| Compound | Symmetry | Theory | Result |
|---|---|---|---|
| strontium palladium silicide (Sr₂Pd₆Si) | R3̄m, rhombohedral | DFT (r2SCAN) | unscreened plasma energy of free electrons 3.39 eV; least unscreened plasma energy over polarisations 3.32 eV; plasmonic quality −ε1/ε2 at 633 nm 0.12; sunlight absorbed by an opaque piece 47 %; daylight through a 10 nm film 29 %; width of hyperbolic range 0.00 eV |
| SnBiSb2 | R-3m | r²SCAN+rVV10 | unscreened plasma energy of free electrons 8.34 eV; least unscreened plasma energy over polarisations 8.21 eV; lowest plasmon 5.14 eV; plasmonic quality −ε1/ε2 at 633 nm 3.0; sunlight absorbed by an opaque piece 10 %; daylight through a 10 nm film 17 % |
| Ba3Sr2Au4Zn2 | P-3m1 | r²SCAN+rVV10 | unscreened plasma energy of free electrons 2.87 eV; least unscreened plasma energy over polarisations 2.49 eV; lowest plasmon 3.68 eV; width of clear window above plasmon 0.00 eV; plasmonic quality −ε1/ε2 at 633 nm 1.1; sunlight absorbed by an opaque piece 34 % |
| calcium aluminum germanide (Ca₃Al₂Ge₂) | Immm, orthorhombic | DFT (r2SCAN) | unscreened plasma energy of free electrons 2.61 eV; least unscreened plasma energy over polarisations 0.94 eV; lowest plasmon 0.73 eV; interband onset 0.74 eV; width of clear window above plasmon 0.01 eV; sunlight absorbed by an opaque piece 58 % |
| SrMgPd2Ga | I-4m2 | DFT (r2SCAN) | unscreened plasma energy of free electrons 5.27 eV; least unscreened plasma energy over polarisations 4.48 eV; lowest plasmon 9.10 eV; plasmonic quality −ε1/ε2 at 633 nm 1.4; sunlight absorbed by an opaque piece 30 %; daylight through a 10 nm film 42 % |
| Y-Hf-Rh compound Y₅HfRh₆ | Immm, orthorhombic | DFT (r2SCAN) | unscreened plasma energy of free electrons 4.58 eV; lowest plasmon 11.49 eV; plasmonic quality −ε1/ε2 at 633 nm 0.38; sunlight absorbed by an opaque piece 42 %; daylight through a 10 nm film 44 %; width of hyperbolic range 0.00 eV |
| thorium platinum beryllium silicide (Th₂Pt₄BeSi₃) | P4̄m2, tetragonal | DFT (r2SCAN) | unscreened plasma energy of free electrons 3.78 eV; least unscreened plasma energy over polarisations 2.55 eV; lowest plasmon 17.37 eV; sunlight absorbed by an opaque piece 46 %; daylight through a 10 nm film 33 %; width of hyperbolic range 0.00 eV |
| Ag-Zn compound Ag₇Zn₅ | C2/m, monoclinic | DFT (r2SCAN) | unscreened plasma energy of free electrons 7.42 eV; least unscreened plasma energy over polarisations 7.04 eV; plasmonic quality −ε1/ε2 at 633 nm 1.9; sunlight absorbed by an opaque piece 17 %; daylight through a 10 nm film 32 %; width of hyperbolic range 0.00 eV |
| LiTiTe2 | P-3m1 | DFT (r2SCAN) | unscreened plasma energy of free electrons 1.21 eV; least unscreened plasma energy over polarisations 0.65 eV; lowest plasmon 1.14 eV; width of clear window above plasmon 0.00 eV; sunlight absorbed by an opaque piece 65 %; daylight through a 10 nm film 45 % |
| barium gold aluminum germanide (BaAu₄Al₈Ge) | P4mm, tetragonal | DFT (r2SCAN) | unscreened plasma energy of free electrons 4.43 eV; least unscreened plasma energy over polarisations 2.03 eV; lowest plasmon 14.17 eV; sunlight absorbed by an opaque piece 41 %; daylight through a 10 nm film 37 %; width of hyperbolic range 0.00 eV |
| Mn-Zn-Ga compound MnZnGa₂ | P4/mmm, tetragonal | DFT (r2SCAN) | unscreened plasma energy of free electrons 5.59 eV; lowest plasmon 14.72 eV; plasmonic quality −ε1/ε2 at 633 nm 0.15; sunlight absorbed by an opaque piece 35 %; daylight through a 10 nm film 14 %; width of hyperbolic range 0.00 eV |
| V-Ni-Ga compound VNiGa | I4mm, tetragonal | DFT (r2SCAN) | unscreened plasma energy of free electrons 3.43 eV; lowest plasmon 17.17 eV; sunlight absorbed by an opaque piece 45 %; daylight through a 10 nm film 19 %; mean interband ε2 from 800 to 2500 nm 32 |
| Pt1 Se1 Te1 | P3m1, trigonal | r²SCAN+rVV10 | unscreened plasma energy of free electrons 3.17 eV; lowest plasmon 20.34 eV; sunlight absorbed by an opaque piece 42 %; daylight through a 10 nm film 16 %; width of hyperbolic range 0.00 eV; mean interband ε2 from 800 to 2500 nm 32 |
| Sc-Ti-Fe compound ScTiFe₂ | P4/mmm, tetragonal | DFT (r2SCAN) | unscreened plasma energy of free electrons 4.98 eV; least unscreened plasma energy over polarisations 4.53 eV; lowest plasmon 14.40 eV; sunlight absorbed by an opaque piece 44 %; daylight through a 10 nm film 28 %; width of hyperbolic range 0.00 eV |
| Ti-Ru compound Ti₄Ru | R3̄m, rhombohedral | DFT (r2SCAN) | unscreened plasma energy of free electrons 3.43 eV; lowest plasmon 9.74 eV; sunlight absorbed by an opaque piece 43 %; daylight through a 10 nm film 16 %; width of hyperbolic range 0.00 eV; mean interband ε2 from 800 to 2500 nm 32 |
| La-Y-Pt compound La₃YPt₈ | R3m, rhombohedral | DFT (r2SCAN) | unscreened plasma energy of free electrons 2.82 eV; least unscreened plasma energy over polarisations 2.70 eV; lowest plasmon 12.18 eV; plasmonic quality −ε1/ε2 at 633 nm 0.09; sunlight absorbed by an opaque piece 41 %; daylight through a 10 nm film 20 % |
| platinum gold boride (Pt₆AuB₃) | P1, triclinic | DFT (r2SCAN) | unscreened plasma energy of free electrons 3.60 eV; least unscreened plasma energy over polarisations 3.46 eV; lowest plasmon 21.43 eV; plasmonic quality −ε1/ε2 at 633 nm 0.06; sunlight absorbed by an opaque piece 40 %; daylight through a 10 nm film 24 % |
| Mg-In-Sn compound MgInSn | P2/m, monoclinic | DFT (r2SCAN) | unscreened plasma energy of free electrons 8.33 eV; least unscreened plasma energy over polarisations 7.56 eV; lowest plasmon 12.30 eV; plasmonic quality −ε1/ε2 at 633 nm 2.2; sunlight absorbed by an opaque piece 13 %; daylight through a 10 nm film 19 % |
| tantalum niobium sulfide (TaNbS₄) | P6̄m2, hexagonal | r²SCAN+rVV10 | unscreened plasma energy of free electrons 1.97 eV; least unscreened plasma energy over polarisations 1.07 eV; lowest plasmon 0.70 eV; width of clear window above plasmon 0.79 eV; sunlight absorbed by an opaque piece 71 %; daylight through a 10 nm film 56 % |
| Ag-In-Al compound Ag₂InAl | C2/m, monoclinic | DFT (r2SCAN) | unscreened plasma energy of free electrons 8.14 eV; least unscreened plasma energy over polarisations 6.87 eV; lowest plasmon 9.92 eV; plasmonic quality −ε1/ε2 at 633 nm 1.0; sunlight absorbed by an opaque piece 20 %; daylight through a 10 nm film 21 % |
| Y-Au-In compound Y₃Au₂In₉ | Immm, orthorhombic | DFT (r2SCAN) | unscreened plasma energy of free electrons 3.60 eV; least unscreened plasma energy over polarisations 2.70 eV; lowest plasmon 11.88 eV; plasmonic quality −ε1/ε2 at 633 nm 0.19; sunlight absorbed by an opaque piece 36 %; daylight through a 10 nm film 16 % |
| gold gallium chloride (AuGaCl₅) | C2/c, monoclinic | r²SCAN+rVV10 | unscreened plasma energy of free electrons 2.05 eV; least unscreened plasma energy over polarisations 0.04 eV; lowest plasmon 2.09 eV; width of clear window above plasmon 1.19 eV; sunlight absorbed by an opaque piece 75 %; daylight through a 10 nm film 94 % |
| Sr-Pt-Au-In compound SrPtAuIn | R3m, rhombohedral | DFT (r2SCAN) | unscreened plasma energy of free electrons 5.70 eV; least unscreened plasma energy over polarisations 3.34 eV; lowest plasmon 10.15 eV; plasmonic quality −ε1/ε2 at 633 nm 1.1; sunlight absorbed by an opaque piece 36 %; daylight through a 10 nm film 51 % |
| La-Rh-Sn compound La₁₂Rh₆Sn | Im3̄, cubic | DFT (r2SCAN) | unscreened plasma energy of free electrons 2.08 eV; lowest plasmon 10.77 eV; plasmonic quality −ε1/ε2 at 633 nm 0.17; sunlight absorbed by an opaque piece 42 %; daylight through a 10 nm film 28 %; mean interband ε2 from 800 to 2500 nm 41 |
| La-Cu-Sn compound LaCu₂Sn₂ | C2/m, monoclinic | DFT (r2SCAN) | unscreened plasma energy of free electrons 4.62 eV; least unscreened plasma energy over polarisations 3.97 eV; lowest plasmon 13.00 eV; sunlight absorbed by an opaque piece 45 %; daylight through a 10 nm film 23 %; width of hyperbolic range 0.00 eV |
| Zr-Rh-Pd compound Zr₅Rh₄Pd | P4/mmm, tetragonal | DFT (r2SCAN) | unscreened plasma energy of free electrons 5.70 eV; least unscreened plasma energy over polarisations 3.82 eV; lowest plasmon 11.37 eV; plasmonic quality −ε1/ε2 at 633 nm 0.60; sunlight absorbed by an opaque piece 37 %; daylight through a 10 nm film 48 % |
| Ti-Ru-Al compound Ti₅Ru₆Al | Immm, orthorhombic | DFT (r2SCAN) | unscreened plasma energy of free electrons 3.70 eV; least unscreened plasma energy over polarisations 3.42 eV; lowest plasmon 11.38 eV; sunlight absorbed by an opaque piece 44 %; daylight through a 10 nm film 11 %; width of hyperbolic range 0.00 eV |
| Th6AsP2S3 | C2/m | DFT (r2SCAN) | unscreened plasma energy of free electrons 4.91 eV; least unscreened plasma energy over polarisations 4.64 eV; lowest plasmon 13.52 eV; plasmonic quality −ε1/ε2 at 633 nm 1.2; sunlight absorbed by an opaque piece 37 %; daylight through a 10 nm film 67 % |
| La-Mg-Sn compound LaMgSn₆ | P4/mmm, tetragonal | DFT (r2SCAN) | unscreened plasma energy of free electrons 5.49 eV; least unscreened plasma energy over polarisations 4.88 eV; lowest plasmon 13.11 eV; plasmonic quality −ε1/ε2 at 633 nm 0.69; sunlight absorbed by an opaque piece 25 %; daylight through a 10 nm film 15 % |
| La-Au-Zn compound LaAu₁₁Zn | C2/m, monoclinic | DFT (r2SCAN) | unscreened plasma energy of free electrons 4.53 eV; least unscreened plasma energy over polarisations 3.70 eV; plasmonic quality −ε1/ε2 at 633 nm 0.73; sunlight absorbed by an opaque piece 32 %; daylight through a 10 nm film 32 %; width of hyperbolic range 0.00 eV |
| Ca-Zn-Al compound CaZnAl₃ | I4mm, tetragonal | DFT (r2SCAN) | unscreened plasma energy of free electrons 4.77 eV; least unscreened plasma energy over polarisations 2.51 eV; lowest plasmon 13.35 eV; sunlight absorbed by an opaque piece 40 %; daylight through a 10 nm film 14 %; width of hyperbolic range 0.14 eV |
| YHf4Ru5 | P4/mmm | DFT (r2SCAN) | unscreened plasma energy of free electrons 4.35 eV; least unscreened plasma energy over polarisations 3.90 eV; lowest plasmon 12.45 eV; sunlight absorbed by an opaque piece 47 %; daylight through a 10 nm film 24 %; width of hyperbolic range 0.00 eV |